Q: What does DFT-PBEsol give for Ag₆In₂SbSn [P6̄m2]?
A: The ΔHf is 0.07 eV/atom.

Task: estimate the LAK result for La2MoO2 [I4/mmm] (remark: doubtful: it includes the strain energy of another functional's geometry).
Answer: ΔHf -1.66 eV/atom